barium lanthanum oxide (Ba3La4O9) in R3, carriers: electrons by HSE06 with spin-orbit coupling where it matters, over all directions -> me* 0.59 m_0
dimorphite (As4S3) by r2SCAN+D4 -> incompressibility 10 GPa [expt.: bulk modulus 17 GPa (dimorphite, static compression)]
Zn2Fe7O12 in I41/amd by r2SCAN+U with independent particles and r2SCAN+U's gap -> variation of the optical absorption onset with polarisation 0.02 eV, ε∞ (IPA) 5.18, absorption coefficient at 589 nm 0.49 per μm, photovoltaic efficiency limit for an absorber thickness of 50 nm 0.1 %
Gd5Bi3 intermetallic in P63/mcm by r2SCAN meta-GGA -> G 28 GPa, Young's modulus (Y) 72 GPa
Cd3BeTe4 in P-43m, (310) surface by r2SCAN+rVV10 (remark: perhaps lowered by a distortion) -> surface energy 0.5 J m-2
barium hafnium tin oxide (Ba2HfSnO6) in Fm-3m by HSE06 hybrid DFT -> calculated smallest direct gap 5.83 eV
HgTeSe2 in P42/mmc by rev-vdW-DF2 -> volume 32 Å³/atom
Cd3Al2Ge3O12 in Ia-3d by r2SCAN meta-GGA -> electronic dielectric constant 3.67, min. optical phonon freq. (Γ point) 81 cm⁻¹, top of the phonon spectrum at Γ with the LO–TO correction applied 850 cm⁻¹, average frequency of the IR-active modes 171 cm⁻¹
Ti3NbIr2 intermetallic in Cmmm by r2SCAN, for the best-conducting or the mean polarisation (remark: above a zero of ε1 at 0.85 eV that is too damped to count) -> energy of the first plasmon for the polarisation of highest conductivity or averaged over polarisations 11.46 eV
2H-CuAlO2 in P63/mmc by HSE06 hybrid DFT -> calculated smallest direct gap 3.94 eV, calculated density 5.11 g/cm3, energy relative to competing phases -35 meV atom⁻¹ [expt.: CuAlO2 (rhombohedral, R-3m): density 5.104 g/cm³ (X-ray)]
calcium ferrite-type CaAl2O4 in Pnma by r2SCAN0 (remark: without LO-TO splitting) -> maximum zone-center phonon frequency (no LO-TO splitting) 823 cm⁻¹
copper iron vanadium oxide (CuFe2V3O12) in P-1 by r2SCAN+U -> calculated density 3.71 g/cm3, energy relative to competing phases 48 meV atom⁻¹